Compound; Space group; Method; Result
tetragonal Hf3Fe2In intermetallic; P4/mmm, No. 123; r²SCAN; "avg. Bader charge (Hf) 1.15 e; avg. Bader charge (Fe) -1.27 e; avg. Bader charge (In) -0.90 e"
hexagonal BGe2V6; P-62m, No. 189; r²SCAN; "avg. Bader charge (V) 0.71 e; avg. Bader charge (Ge) -1.29 e; avg. Bader charge (B) -1.69 e"